Crystal, Case, Method, Remark, Result
bare Ge(100) in the p(2×2) buckled-dimer reconstruction, "surface Ge atom (bonded to 3 Ge, and to N of the adsorbate; 0.5 Å below the adsorbate-free surface's top heavy atom; one of 2 alike) beside intact adsorbed ZrCp(NMe2)3, surface concentration Γ = 0.78 nm⁻²", r2SCAN ΔSCF on r2SCAN+rVV10 geometries, "its lab check passed, but had no case like this; a 3p hole stands in for the 3d one", "Ge 3d5/2 BE (vs. E_vac of the adsorbate-free surface, one-point calibration to experiment) 34.22 eV; Ge 3d5/2 CLS relative to the substrate component 0.42 eV; Ge 3d5/2 CLS in the initial-state approximation, relative to the substrate peak 0.33 eV; Ge 3d5/2 XPS shift due to final-state effects, measured from the substrate's own peak 0.09 eV"
buckled-dimer Si0.5Ge0.5(100)p(2×2) surface without adsorbates, "surface Ge atom (bonded to 2 Si and Ge, and to Zr of the adsorbate; 0.2 Å below the adsorbate-free surface's top heavy atom; one of 2 alike) beside intact adsorbed ZrCl4, surface concentration Γ = 0.82 nm⁻²", PBEsol ΔSCF on r2SCAN+rVV10 geometries, "its lab check passed, but had no case like this; one random arrangement of the alloy; a 3p hole stands in for the 3d one", "Ge 3d5/2 BE (vs. E_vac of the adsorbate-free surface, one-point calibration to experiment) 33.51 eV; Ge 3d5/2 CLS relative to the substrate component -0.41 eV"